DFT results

According to SevenNet-0 (machine-learned potential), Co2Si2Zr [I4/mmm] has a formation energy per atom of -0.83 eV/atom. At the DFT-PBEsol level, BaCu2O6Sr3 [C2] shows a formation energy per atom of -2.14 eV/atom. According to DFT-PBE, B2 nickel monoaluminide has a formation energy per atom of -0.64 eV/atom. As measured, NiAl (Pm-3m) has a formation enthalpy of -121 kJ/mol. At the DFT-PBE level, CdMgS4Zn2 [P3m1] (remark: doubtful: it includes the strain energy of another functional's geometry) shows a formation energy per atom of -0.87 eV/atom. According to DFT-PBEsol, tetrapalladium sulfide [P-42_1c] has a formation energy per atom of -0.23 eV/atom. In experiments on it, the formation enthalpy is -67 kJ/mol (298 K). According to DFT (r2SCAN), PdPtAs4 [P21/c] has a formation energy per atom of -0.48 eV/atom. According to DFT-PBEsol, a two-dimensional (2D) nanosheet of S2SeSnTeTi (remark: doubtful: it includes the strain energy of another functional's geometry) has a formation energy per atom of -0.67 eV/atom. At the DFT (LDA) level, SSe3SnTi [Pm] (remark: doubtful: it includes the strain energy of another functional's geometry) shows a formation energy per atom of -0.72 eV/atom. According to DFT (r2SCAN), a sheet of Ta2WS6 has a formation energy per atom of -1.10 eV/atom. At the PBE+D3(BJ) level, a sheet of InTe [R3m] (1 layer) shows a formation energy per atom of -0.20 eV/atom. According to DFT (LDA), 2H-WSSe [P63mc] (remark: doubtful: it includes the strain energy of another functional's geometry) has a formation energy per atom of -0.81 eV/atom. At the DFT (r2SCAN) level, YFe2Si2 [I4/mmm] (remark: doubtful: it includes the strain energy of another functional's geometry) shows a formation energy per atom of -0.49 eV/atom.